formula  symmetry  system  method  remark  result
hydroxylated wz-ZnO(0001) (5.6 μ-OH nm⁻²)  -  surface Zn atom (bonded to 3 O, and to O of the adsorbate; 1.4 Å below the adsorbate-free surface's top heavy atom; one of 3 alike) beside the adsorbed product of the step OH* + MeSO3H → O3SMe* + H2O, 0.92 nm⁻² coverage  r²SCAN ΔSCF on r²SCAN+rVV10 geometries  its lab check passed, but had no case like this; the slab has an unscreened polarization field; the slab's own field lowers the top's lines by roughly 0.2 eV against the substrate's; its calibration, in a metal, may not carry over; the product may have lower forms  Zn 2p3/2 binding energy (referenced to the vacuum level of the adsorbate-free surface, calibrated to one measured line) 1024.74 eV
aluminum arsenide (AlAs)  -  P_i defect, in the lowest-energy configuration along its migration path  PBEsol  not checked against measurements  charge-state -1 relaxation volume, Fermi level pinned to the valence band edge 17.3 Å^3; relaxation volume (charge state -1, electron reservoir at the CBM) 21.0 Å^3
gas-phase ion-pair formation e⁻ + SiMe(vinyl) → SiMe⁺ + C2H3⁻ + e⁻  -  -  ωB97M-V//ωB97X-D3(BJ)  not checked against measurements  0 K thermochemical limit for the reaction 9.79 eV
monoclinic hafnia  -  Si_Hf-V_O associate, charge +1, spin 1/2, on the O site with 3 Hf at a mean 2.08 Å, about C1 symmetry, nucleus: O with 1 Si at 1.72 Å and 3 Hf at 2.23 to 2.58 Å, 3.86 Å from the atom with the most spin  HSE06  this charge is never the stable one  p-projected spin magnetization within the atom's PAW sphere 0.017 electrons
pristine W(110)  -  reaction Ru(EtCp)2 → C14H17Ru* + H* (by C-H scission; Ru(EtCp)2 = bis(ethylcyclopentadienyl)ruthenium) at a full inhibitor layer of acetic acid (bound by AcOH → C2H3O2* + ½ H2; 7.4 per nm²), 1.48 nm² periodic slab model  optB88-vdW//r²SCAN+rVV10  not checked against measurements; from a constrained structure, not a true saddle; the inhibitors move aside, over an unknown barrier  saddle-point energy relative to the isolated reactants 3.17 eV; surface reaction barrier starting from the adsorbed state 3.91 eV; inhibitor-induced shift in transition-state energy (inhibited minus uninhibited surface, each at its best site) 6.29 eV
the reaction CH2CCH* → CH2CC* + H* on N-terminated ε-TaN(10-11)  -  -  harmonic transition-state theory on r²SCAN+rVV10//rev-vdW-DF2  the same calculation in rev-vdW-DF2 missed its lab check on barriers  log10 of the forward rate constant in s⁻¹ at 200 °C 1.9; log10 of the forward rate constant in s⁻¹ at 300 °C 3.9; log10 of the forward rate constant in s⁻¹ at 400 °C 5.3; log10 of the backward rate constant in site⁻¹ s⁻¹ at 300 °C and unit coverages 3.9
a-In–Ga–Zn–O with cation ratio In:Ga:Zn = 3:1:2  -  Ga atom (neighbours O at 1.81, 1.84, 1.86 and 1.87 Å; nearest metal Zn at 3.00 Å; 3.27 Å from the defect) at interstitial H (charge +1; as a hydroxyl; nearest metals In at 2.5 Å, Zn at 2.5 Å, Zn at 2.5 Å, Ga at 2.7 Å and Ga at 3.0 Å)  LAK ΔSCF on r²SCAN geometries  not checked against measurements; a learned potential made the glass; without the cell's charged background, about 0.2 eV higher per unit of positive charge  Ga 2p core-level binding energy shift relative to the Ga average in the defect-free film -0.30 eV
2×1-reconstructed Si(001) with rebonded SB steps, otherwise H-terminated  -  reaction Ga(C2H5)3(g) → Ga(C2H5)2* + C2H5* (dissociative adsorption) at two neighbouring rebonded atoms at a step's foot (bare Si and bare Si), 4.73 nm² simulation cell  r²SCAN+rVV10  this method missed its lab check on barriers; no saddle was found; the barrier from the intact adsorbed state is unknown  Ea from the start of the path 0.00 eV
the reaction CH2CHC* → CH2CC* + H* on Ir(211)  -  -  r²SCAN+rVV10//rev-vdW-DF2  not checked against measurements  reaction energy at infinite separation of the adsorbed species -0.50 eV
zinc-blende SiGe  F-43m  Ru on Si's site, an ordered alloy, in its lowest form at each charge  HSE06  the same atoms are lower as another defect; a charge isn't stable at this strain; not checked against measurements  variation in defect formation energy with Fermi level at the top of the valence band, charge state -1, isotropic volume change of -1.5% -3 meV; change in defect formation energy at -2% biaxial strain in the (001) plane, most favorable orientation, charge state -1, Fermi level at the VBM -216 meV; change in defect formation energy at +2% biaxial strain in the (001) plane, most favorable orientation, charge state -1, Fermi level at the VBM -253 meV
single Rh atom on freestanding 1H-MoTe2 monolayer with an Te divacancy formed by removing the top and bottom Te atoms of one column  -  -  RPBE on r²SCAN+rVV10 geometries  the same calculation in r2SCAN+rVV10 missed its lab check  maximum binding energy over all sites, relative to the free atom (positive = bound) 4.10 eV; ETS − E_free atom for penetration through the sheet -3.68 eV; energy of the most strongly bound site measured from the adatom state on the pristine sheet -1.59 eV; transition-state energy for passing through the sheet, relative to an adatom on the pristine sheet -1.17 eV
zinc blende GaN co-doped with 4.17% Mg and 4.17% Hf on the cation sites  -  zero stress, one Ga44Mg2Hf2N48 special quasirandom structure (SQS)  HSE06 on r²SCAN+rVV10 geometries  this method missed its lab check  computed electronic band gap (counting any defect levels) 2.82 eV
reaction Ru(dmbd)(CO)3(g) → Ru(s) + dmbd(g) + 3 CO(g)  -  dmbd: 2,3-dimethylbutadiene  r²SCAN+rVV10//rev-vdW-DF2  this method missed its lab check, putting depositions too far uphill  reaction energy (electronic) 3.08 eV; reaction free energy at 200 °C with each gas at 1 bar 0.77 eV; reaction free energy at 300 °C with each gas at 1 bar 0.33 eV; reaction free energy at 400 °C with each gas at 1 bar -0.11 eV
amorphous InGaZnO4 of low density (4.75 g/cm³)  -  Zn atom (bonded to 4 O; 3.79 Å from the defect) at an O vacancy holding one H (charge -1; as H on metal; the missing O was bonded to 1 In, 1 Ga and 1 Zn; nearest metals Zn at 1.6 Å, Ga at 2.0 Å, In at 2.5 Å, Ga at 3.2 Å and Zn at 3.7 Å)  HSE06 on r²SCAN geometries  such values missed their lab check; a learned potential made the glass; metals trap two of the electrons, and in HSE06 such forms are almost never as stable as charge +1  ⁶⁷Zn C_Q -10.7 MHz
the product complex of the gas-phase ligand exchange MoO2Br2 + Si2H6 → MoH(O)2Br + SiH3SiH2Br  -  singlet  ωB97X-D3(BJ)  -  d(Si–Br) for the bond formed by the reaction 2.26 angstrom; MBO of the Si–Br bond that forms in the reaction 0.97
β-Si3N4(0001) (NH2: 6.0 nm⁻², NH: 6.0 nm⁻²)  -  band of the rock of CH2 bonded to C and N (mixed with the rock of CH3 bonded to C; rock of NH2 bonded to Si; the lower in wavenumber of 2 such; one mode per cell) at the reacting site after the step N-H* + Hf(NEtMe)4 → N-Hf(NEtMe)3* + HNEtMe, slab model with a cell area of 1.5 nm²  r²SCAN+rVV10  such values missed their lab check in r2SCAN+rVV10; the product may have lower forms  harmonic vibrational frequency 807 cm-1